Simulation summary

compound & space group & system & theory & remark & EA [eV] & observed \\
\hline
lithium gallium telluride(11-20) surface & R3m & 8.7 Å film & RPBE & - & 3.87 & - \\
Al$_{2}$GaSb$_{3}$ & - & (11-20)-cut slab, about 9 Å thick ({110} on the underlying cubic axes) & r2SCAN & - & 4.09 & - \\
In2SeS & R3m & sheet, 2 layers & HSE06@PBE & doubtful & 4.66 & - \\
YBiO2Cl2 & - & sheet & PBE & - & 3.25 & - \\
PtSSe & P3m1 & nanosheet, 2 layers & PBEsol & doubtful & 4.30 & - \\
rhombohedral boron nitride & - & nanosheet, 1 layer & rSCAN & - & 0.88 & BN (cubic, F-43m): electron affinity = -0.3 eV \\
2H-silicon carbide(11-20) surface & - & 7.7 Å film, hydrogen-capped & r2SCAN & - & 1.88 & - \\
LiAlO2 & P41212 & (001) surface, 7.9 Å film & HSE06@PBE & - & 2.21 & - \\
LiH & Fm-3m & (110) surface, 7.0 Å film & PBE+D4 & - & 1.10 & - \\
rhombohedral cadmium metastannate(11-20) surface & - & 11.0 Å film & PBEsol & - & 5.74 & - \\
α-cristobalite silica(001) surface & P4$_{1}$2$_{1}$2 & 6.9 Å film & PBE & - & 4.20 & SiO2 (phase not stated): electron affinity = 0.9 eV \\
wurtzite AlAs & P63mc & (11-20) surface, 16.0 Å film & PBE & - & 3.81 & AlAs (F-43m): electron affinity = 3.5 eV (approximate value) \\
In5GaSe3Te2S & - & sheet & HSE06@PBE & doubtful & 3.63 & - \\
lonsdaleite (carbon) & P6$_{3}$/mmc & (0001)-oriented surface, 6.2 Å film, hydrogen-capped & PBEsol & - & 0.89 & - \\
lithium iodide(001) surface & Fm-3m & 14.8 Å film & PBEsol & - & 1.74 & LiI (Fm-3m): electron affinity = 1.4 eV \\
Bi$_{4}$Te$_{3}$Se$_{3}$ & - & neutral vacancy on the Te sublattice (3-fold site) in a sheet, 20-atom cell & r2SCAN & doubtful & 4.52 & - \\
Bi2S3 & R-3m & sheet, 1 layer & rev-vdW-DF2 & - & 5.50 & - \\
antifluorite magnesium stannide(111) surface & Fm-3m & 3.9 Å film & r2SCAN & - & 3.10 & - \\
ferroelectric lithium tantalate(11-20) surface & - & 10.4 Å film & TPSS & - & 3.11 & - \\
silicon phosphide & - & nanosheet & PBE & - & 3.93 & - \\
Sb$_{4}$SeTe$_{5}$ & C2/m & nanosheet, 1 layer & r2SCAN+D3(BJ) & - & 4.25 & - \\
PdPtSe$_{2}$TeS & - & nanosheet & PBEsol & doubtful & 3.98 & - \\
AlScN$_{2}$(110) surface & P4/mmm & 4.3 Å film & PBEsol & - & 2.47 & - \\
ZnMgCl$_{4}$ & P2/m & nanosheet, 2 layers & PBE+D3 & - & 3.41 & - \\
Sb$_{4}$Se$_{5}$S & - & nanosheet & LDA & - & 4.46 & - \\
Ga$_{3}$P$_{2}$Sb(010) surface & Imm2 & 18.2 Å film & PBE & - & 4.04 & - \\
Al$_{5}$P$_{3}$As$_{2}$(11-20) surface & R3m & 5.9 Å film & PBE & - & 5.08 & - \\
TaBaSbO$_{6}$(11-20) surface & P312 & 10.7 Å film & PBE & - & 4.60 & - \\
Ga$_{3}$TeS$_{2}$ & - & nanosheet & PBEsol & - & 4.08 & - \\
tin dioxide(0001) surface & P3$_{2}$21 & 8.3 Å film & PBE+D3 & - & 5.63 & SnO2 (P42/mnm): electron affinity = 4.8 eV \\
LiAg3Br4 & C2/m & (010) surface, 10.2 Å film & PBE & - & 4.19 & - \\
wurtzite indium antimonide(11-20) surface & - & 9.2 Å film & HSE06 & - & 3.53 & InSb (F-43m): electron affinity = 4.59 eV (300 K) \\